DFT-HSE06 gives tetragonal Hf₄Fe₃Rh in P4/mmm, No. 123 a density of states within about 0.2 eV of the Fermi level of 0.510 states/eV per atom and a largest spin moment on one atom of 2.681 μB. MS2 predicts that orthorhombic PbZn₂O₃ in Immm, No. 71 (remark: doubtful: it includes the strain energy of another functional's geometry) has an energy of formation of -1.23 eV per atom. DFT-r2SCAN gives CaAu4In2 in I4/mmm an energy of formation of -0.47 eV per atom. SevenNet-0 (machine-learned potential) gives rhombohedral IrAsF₆ in R-3, No. 148 an energy of formation of -1.58 eV per atom. PET-OMat-S (machine-learned potential) gives monoclinic La₄CuO₇ in C2/m, No. 12 a volume of 15.4 Å³ per atom. DFT-r2SCAN gives trigonal Cd₅MgSSe₅ in P3m1, No. 156 an onset of strong absorption (10 per μm) of 3.024 eV, a reflectance at 589 nm of 20.02 %, a refractive index at 589 nm of 2.600, an extinction coefficient at 589 nm of 0.206, a refractive index at 193 nm of 2.540 and an extinction coefficient at 193 nm of 1.670. DFT-PBEsol gives Cu6TaVTe8 in P-4m2 (+1% biaxial strain in the (110) plane) a hole mass (harmonic mean over directions) of 0.387 m_e, an energy relative to the unstrained cell of 1.019 meV/atom and a mean in-plane stress, positive in tension of 0.705 GPa. DFT-r2SCAN gives MnFe2Cd in P4/mmm a net moment of 2.33 μB per atom. DFT-r2SCAN predicts that orthorhombic LaAuZn₂Si in Imm2, No. 44 (+2.4% [100] uniaxial strain) has a density of states within about 0.2 eV of the Fermi level of 0.344 states/eV per atom, an energy relative to the unstrained cell of 3.577 meV/atom and a uniaxial stress, positive in tension of 2.599 GPa. DFT-r2SCAN predicts that a two-dimensional structure of BiOF has an ionization potential of 7.15 eV. DFT-r2SCAN predicts that orthorhombic NiPtAgCuTi₄ in Pmm2, No. 25 has a density of states within about 0.2 eV of the Fermi level of 0.935 states/eV per atom, a spin polarisation near the Fermi level of 4.24 % and a largest spin moment on one atom of 0.807 μB. DFT-HSE06 gives rhombohedral ScCuO₃ in R-3c, No. 167 a calculated band gap of 0.00 eV.